Simulation summary

Within rev-vdW-DF2, Al(hfac) adsorbed on Al/Cu-terminated η2-CuAl(001) (axes b < c < a) (hfac: hexafluoroacetylacetonate) is found to have a shortest adsorbate-to-substrate Al–Cu bond distance of 2.51 Å, a shortest Al-Al bond length at the adsorbate/surface interface of 2.75 Å, a shortest adsorbate-to-substrate O–Al bond distance of 1.88 Å, a shortest adsorbate-to-substrate C–Al bond distance of 2.21 Å, a d$_{max}$(Al-O) within the adsorbate of 1.93 Å and a d$_{max}$(O-C) within the adsorbate of 1.46 Å.